First-principles data

Within rev-vdW-DF2, BCl₂* → BCl* + Cl* on Ru(0001) is found to have a Cl-B bond length in the transition state (breaking bond) of 2.02 Å, a rigid-slab imaginary frequency at the first-order saddle point, given as a positive number of 56 cm-1, a net Bader charge on the adsorbate in the activated complex of -0.36 e and an E_ZPE(TS) − E_ZPE(IS) of -0.01 eV.